DFT results

Formula & System & Theory & Result \\
\hline
Cu–Nb pair (neutral atoms, isolated) & lowest electronic state found & scalar-relativistic r2SCAN & E$_{HOMO}$ at R = 0.7 Å -4.30 eV; E$_{HOMO}$ at R = 0.8 Å -4.31 eV; E$_{HOMO}$ at R = 0.9 Å -4.33 eV; E$_{HOMO}$ at R = 1 Å -4.32 eV; E$_{HOMO}$ at R = 1.1 Å -4.28 eV; E$_{HOMO}$ at R = 1.2 Å -4.20 eV \\
Sr–Re pair (neutral atoms, isolated) & lowest electronic state found & scalar-relativistic r2SCAN & E$_{HOMO}$ at R = 0.8 Å -4.43 eV; E$_{HOMO}$ at R = 0.9 Å -5.82 eV; E$_{HOMO}$ at R = 1 Å -5.05 eV; E$_{HOMO}$ at R = 1.1 Å -4.71 eV; E$_{HOMO}$ at R = 1.2 Å -4.50 eV; E$_{HOMO}$ at R = 1.3 Å -4.37 eV \\
Zn–Bi pair (neutral atoms, isolated) & lowest electronic state found & scalar-relativistic r2SCAN & E$_{HOMO}$ at R = 0.8 Å -2.06 eV; E$_{HOMO}$ at R = 0.9 Å -5.49 eV; E$_{HOMO}$ at R = 1 Å -6.66 eV; E$_{HOMO}$ at R = 1.1 Å -6.26 eV; E$_{HOMO}$ at R = 1.2 Å -6.10 eV; E$_{HOMO}$ at R = 1.3 Å -5.78 eV \\
Mg–As pair (neutral atoms, isolated) & lowest electronic state found & scalar-relativistic r2SCAN & E$_{HOMO}$ at R = 1.8 Å -4.82 eV; E$_{HOMO}$ at R = 2 Å -4.48 eV; E$_{HOMO}$ at R = 2.2 Å -4.24 eV; E$_{HOMO}$ at R = 2.4 Å -4.23 eV \\
Se–Pd pair (neutral atoms, isolated) & lowest electronic state found & scalar-relativistic r2SCAN & E$_{HOMO}$ at R = 0.3 Å -5.49 eV; E$_{HOMO}$ at R = 0.4 Å -1.00 eV; E$_{HOMO}$ at R = 0.45 Å -6.12 eV; E$_{HOMO}$ at R = 0.5 Å -6.73 eV; E$_{HOMO}$ at R = 0.6 Å -5.96 eV; E$_{HOMO}$ at R = 0.7 Å -6.27 eV \\
La–Hf pair (neutral atoms, isolated) & lowest electronic state found & scalar-relativistic r2SCAN & E$_{HOMO}$ at R = 0.9 Å -3.57 eV; E$_{HOMO}$ at R = 1 Å -3.31 eV; E$_{HOMO}$ at R = 1.1 Å -3.26 eV; E$_{HOMO}$ at R = 1.2 Å -4.02 eV; E$_{HOMO}$ at R = 1.3 Å -3.80 eV; E$_{HOMO}$ at R = 1.4 Å -3.23 eV \\
Ar–Te pair (neutral atoms, isolated) & lowest electronic state found & scalar-relativistic r2SCAN & E$_{HOMO}$ at R = 3.25 Å -5.41 eV; E$_{HOMO}$ at R = 3.5 Å -5.44 eV \\
an isolated pair of neutral P and Rh atoms & lowest electronic state found & scalar-relativistic r2SCAN & E$_{HOMO}$ at R = 1.1 Å -4.07 eV; E$_{HOMO}$ at R = 1.2 Å -4.21 eV; E$_{HOMO}$ at R = 1.3 Å -4.05 eV; E$_{HOMO}$ at R = 1.4 Å -4.45 eV; E$_{HOMO}$ at R = 1.5 Å -4.56 eV; E$_{HOMO}$ at R = 1.6 Å -4.63 eV \\
Ti–Y pair (neutral atoms, isolated) & lowest electronic state found & scalar-relativistic r2SCAN & E$_{HOMO}$ at R = 1.2 Å -3.08 eV; E$_{HOMO}$ at R = 1.3 Å -2.78 eV; E$_{HOMO}$ at R = 1.4 Å -2.57 eV; E$_{HOMO}$ at R = 1.5 Å -2.71 eV; E$_{HOMO}$ at R = 1.6 Å -2.57 eV; E$_{HOMO}$ at R = 1.8 Å -2.44 eV \\
isolated neutral P–P atom pair & lowest electronic state found & scalar-relativistic r2SCAN & E$_{HOMO}$ at R = 0.125 Å -4.89 eV; E$_{HOMO}$ at R = 0.15 Å -5.46 eV; E$_{HOMO}$ at R = 0.2 Å -6.08 eV; E$_{HOMO}$ at R = 0.25 Å -6.23 eV; E$_{HOMO}$ at R = 0.3 Å -6.95 eV; E$_{HOMO}$ at R = 0.35 Å -7.11 eV \\
Li–Cr pair (neutral atoms, isolated) & lowest electronic state found & scalar-relativistic r2SCAN & E$_{HOMO}$ at R = 2.2 Å -3.51 eV \\
Ti–I pair (neutral atoms, isolated) & lowest electronic state found & scalar-relativistic r2SCAN & E$_{HOMO}$ at R = 0.25 Å -3.39 eV; E$_{HOMO}$ at R = 0.3 Å -5.55 eV; E$_{HOMO}$ at R = 0.35 Å -5.19 eV; E$_{HOMO}$ at R = 0.4 Å -5.15 eV; E$_{HOMO}$ at R = 0.45 Å -5.44 eV; E$_{HOMO}$ at R = 0.5 Å -4.64 eV \\
an isolated pair of neutral S and Tl atoms & lowest electronic state found & scalar-relativistic r2SCAN & E$_{HOMO}$ at R = 0.3 Å -2.35 eV; E$_{HOMO}$ at R = 0.35 Å -2.30 eV; E$_{HOMO}$ at R = 0.4 Å -2.07 eV; E$_{HOMO}$ at R = 0.45 Å -2.88 eV; E$_{HOMO}$ at R = 0.5 Å -2.62 eV; E$_{HOMO}$ at R = 0.6 Å -2.42 eV \\
Ru–Os pair (neutral atoms, isolated) & lowest electronic state found & scalar-relativistic r2SCAN & E$_{HOMO}$ at R = 0.9 Å -4.39 eV; E$_{HOMO}$ at R = 1 Å -4.43 eV; E$_{HOMO}$ at R = 1.1 Å -4.39 eV; E$_{HOMO}$ at R = 1.2 Å -3.52 eV; E$_{HOMO}$ at R = 1.3 Å -3.83 eV; E$_{HOMO}$ at R = 1.4 Å -3.88 eV \\
He–As pair (neutral atoms, isolated) & lowest electronic state found & scalar-relativistic r2SCAN & E$_{HOMO}$ at R = 0.7 Å -5.70 eV; E$_{HOMO}$ at R = 0.8 Å -5.51 eV; E$_{HOMO}$ at R = 0.9 Å -5.35 eV; E$_{HOMO}$ at R = 1 Å -5.21 eV; E$_{HOMO}$ at R = 1.1 Å -5.09 eV; E$_{HOMO}$ at R = 1.2 Å -4.98 eV \\
an isolated pair of neutral Br and Sn atoms & lowest electronic state found & scalar-relativistic r2SCAN & E$_{HOMO}$ at R = 0.3 Å -3.52 eV; E$_{HOMO}$ at R = 0.35 Å -2.28 eV; E$_{HOMO}$ at R = 0.4 Å -2.13 eV; E$_{HOMO}$ at R = 0.45 Å -2.94 eV; E$_{HOMO}$ at R = 0.5 Å -2.48 eV; E$_{HOMO}$ at R = 0.6 Å -3.08 eV \\